First-principles data

We ran HSE06+D3 on RhMo2Te4 (P-1) and found that its computed band gap is 0.00 eV.
In the lab, InSe (γ, R3m) shows a band gap of 1.29 eV. We ran r2SCAN+rVV10 on indium monoselenide (I4/mcm) and found that its computed band gap is 0.00 eV.
When V2Se3 (R-3c) is calculated with HSE, the computed band gap is 0.00 eV.
When Tc2ZnSi3 (P4/nmm) is calculated with HSE, the computed band gap is 0.00 eV.
When LiFeN (Pmn21) is calculated with DFT-LDA, the computed band gap is 0.00 eV.
We ran r2SCAN+rVV10 on SnBi (P-3m1) and found that its computed band gap is 0.00 eV.
We ran GGA-PBEsol on RbRh2F6 (Fd-3m) and found that its computed band gap is 0.00 eV.
When Ir2VO6 (P42/mnm) is calculated with HSE, the computed band gap is 0.22 eV.
We ran HSE on ScTh3P2O3N (P3m1) and found that its computed band gap is 1.30 eV.
We ran r²SCAN on La5Ga2O2 (Ima2) and found that its computed band gap is 0.00 eV.
We ran HSE on CsPt2Al (I-42d) and found that its computed band gap is 0.46 eV.
When PbHfSe3 (Pnma) is calculated with G0W0 with spin-orbit coupling, the computed band gap is 1.76 eV.
We ran r2SCAN+rVV10 on AuGeNbO5 (P21/c) and found that its computed band gap is 1.70 eV.
We ran HSE on Ra2ThO4 (Pbam) and found that its computed band gap is 4.18 eV.
When Co2NbTe6 (P63/mmc) is calculated with r²SCAN, the computed band gap is 0.00 eV.
As measured, LiF (Fm-3m) has a band gap of 13.6 eV (direct). We ran r²SCAN on lithium fluoride and found that its computed band gap is 10.33 eV.
When MnHfO3 (R-3) is calculated with r2SCANh, the computed band gap is 4.41 eV.
We ran r2SCAN+U on DyNiPtO4 (P1) (remark: 4f levels left out) and found that its computed band gap is 0.00 eV.
We ran r2SCANh on PdTiO4 (Pmn21) and found that its computed band gap is 1.73 eV.
Measurements on AlF3 (R-3c) find a band gap of 11.0 eV (approximate value). We ran HSE on AlF3 (R3) and found that its computed band gap is 8.61 eV.
When MnTiTe2 (P4/mmm) is calculated with r2SCAN+rVV10, the computed band gap is 0.00 eV.
We ran GGA-PBEsol on ThCo2Si2 (I4/mmm) and found that its computed band gap is 0.00 eV.
When Ag2MgO2 (P21/c) is calculated with r²SCAN, the computed band gap is 0.00 eV.
When ZnIn2GeN4 (Pna21) is calculated with r²SCAN, the computed band gap is 0.83 eV.